Simulation summary

Task: estimate the rev-vdW-DF2 result for SiFCH3(ads) → SiCH3(ads) + F(ads) on the Ir(111) surface (remark: this method missed its lab check).
Answer: activation energy (Ea) relative to the adsorbed reactant state 1.07 eV

Task: estimate the optB88-vdW//rev-vdW-DF2 result for the reaction Mo(C6H6)(CO)3* → Mo(cyclo[CCHCHCHCHCH])(CO)3* + H* on Mo(110) (remark: the same calculation in rev-vdW-DF2 missed its lab check; it probably has a faster way to split).
Answer: activation energy (Ea) relative to the adsorbed reactant state 1.22 eV and energy of the activated complex relative to the reactant in the gas phase -3.84 eV

Task: estimate the RPBE//rev-vdW-DF2 result for CH3C(NH)NH2(ads) → CH3C(N)NH2(ads) + H(ads) on the Co(0001) surface.
Answer: activation energy (Ea) relative to the adsorbed reactant state 0.92 eV and energy of the activated complex relative to the reactant in the gas phase 0.77 eV

Q: What does rev-vdW-DF2 give for the surface reaction H2O_ads → OH_ads + H_ads on IrAl(110), Al/Ir termination (remark: this method missed its lab check)?
A: The activation energy (Ea) relative to the adsorbed reactant state is 0.49 eV and the energy of the activated complex relative to the reactant in the gas phase is -0.12 eV.

Task: estimate the r2SCAN+rVV10//rev-vdW-DF2 result for the reaction Zn(Me-amd)* → Zn* + Me-amd* on Cu(111) (Me-amd: N,N'-dimethylacetamidinate) (remark: the same calculation in rev-vdW-DF2 missed its lab check; the saddle has no imaginary mode on a rigid slab).
Answer: activation energy (Ea) relative to the adsorbed reactant state 0.10 eV

Task: estimate the optB88-vdW//rev-vdW-DF2 result for CH2NH(ads) → CHNH(ads) + H(ads) on ε-TaN(10-11) (N termination) (remark: the same calculation in rev-vdW-DF2 missed its lab check).
Answer: activation energy (Ea) relative to the adsorbed reactant state 0.55 eV and energy of the activated complex relative to the reactant in the gas phase -2.76 eV

Q: What does RPBE//rev-vdW-DF2 give for the Rh(C2H4)(CO)2* fragmentation step giving Rh(CO)2* + C2H4* on an Rh(111) slab (remark: DFT didn't follow the whole path)?
A: The activation energy (Ea) relative to the adsorbed reactant state is 0.90 eV.

Q: What does RPBE//rev-vdW-DF2 give for the CH2C(O)CHCC* fragmentation step giving CCCHCO* + CH2* on an Ru(10-11) slab?
A: The activation energy (Ea) relative to the adsorbed reactant state is 1.04 eV.